Computed values

HfSn2GeO8 (Immm), (001) surface, 10.0 Å film by PBEsol → electron affinity 6.01 eV
GeSb2Te4 (R3m), Pt substituting for Ge, 1 in 4 by SOGGA (remark: doubtful) → net spin moment of the cell 0.092 μB, largest spin moment on one atom 0.016 μB